DFT results

Formula, System, Method, Remark, Binding energy (positive if bound) relative to interstitial H 5.1 Å into the amorphous SiO2 (Fermi level at the VBM of monolayer MoS2) [eV], Binding energy (positive if bound) relative to interstitial H 5.1 Å into the amorphous SiO2 (Fermi level at the CBM of monolayer MoS2) [eV]
an O vacancy with added H near the interface of amorphous SiO2 on monolayer MoS2, 1.8 Å into the amorphous SiO2 from interface 1, HSE06+D3(BJ), one site in one model; includes a wider rearrangement of the stack; not checked against measurements, 0.23, 1.28